## loss of O⁻ from AlOCl₂ on gas-phase electron attachment to leave neutral AlCl₂
CCSD(T)//ωB97X-D3(BJ) results
remark: not checked against measurements
thermochemical threshold at 0 K: 3.16 eV

## amorphous In-Ga-Zn oxide (In:Ga:Zn = 5:1:3), O atom (bonded to 3 In; 3.79 Å from the defect) at interstitial H (charge -1; as a hydroxyl; nearest metals Zn at 2.5 Å, Zn at 2.6 Å, Zn at 2.6 Å, In at 2.9 Å and In at 2.9 Å)
LAK on r²SCAN geometries results
remark: such values missed their lab check; a learned potential made the glass; metals trap two of the electrons, and in HSE06 such forms are almost never as stable as charge +1; includes a lasting rearrangement of the glass
nuclear quadrupole coupling constant C_Q of ¹⁷O: 5.62 MHz

## diamond cubic Si (Fd-3m), N at an interstitial site (Nᵢ), electrically neutral, paramagnetic with 1 unpaired e⁻
HSE06 (partly with r²SCAN force constants) + T-matrix and Boltzmann transport results
remark: the same calculation in r2SCAN missed its lab check; leaves out scattering by the defect's spin or reorientation; from a small supercell, whose images affect the defect strongly
κL at room temperature with 1 × 10¹⁷ defects/cm³: 174 W/m-K
phonon heat conductivity for 1 × 10¹⁸ defects per cubic centimetre at room temperature: 172 W/m-K
κL at room temperature with 1 × 10¹⁹ defects/cm³: 156 W/m-K
lattice thermal conductivity κL (300 K, 1e20 defects/cm³): 105 W/m-K
kL (300 K, defect conc. 1e21 cm⁻³): 50.2 W/m-K

## rearranged form of fluorinated rutile TiO2(110), with terminal F and bridging F, after replacing 5.2 O per nm² by 2 F each, simulation cell with a 1.15 nm² cross-section parallel to the surface
r²SCAN+rVV10 results
remark: a rebuilt layer, which a real surface needn't reach; sensitive to the slab's thickness
mean net atomic charge (Bader) before modification, surface Ti that gains 1 added F neighbors: 2.38 e
Q_Bader (mean, after modification) of surface Ti bonded to 1 added F: 2.42 e
mean back-bond length before the modification step for surface titanium that takes up 1 added F (only bonds to fluorine and oxygen that remain intact): 1.963 Å
mean interatomic distance along the retained back-bonds between surface Ti bound to 1 newly introduced F and its F and O neighbours, following modification: 1.932 Å